First-principles data

ordered Si₀.₅Ge₀.₅ (space group P3m1, No. 156), (11-20) facet, H-capped slab of thickness 5.9 Å | HSE06 | calculated smallest direct gap 2.189 eV
InGaSe2 (space group P63mc), sheet, 1 layer | optB88-vdW | calculated smallest direct gap 1.711 eV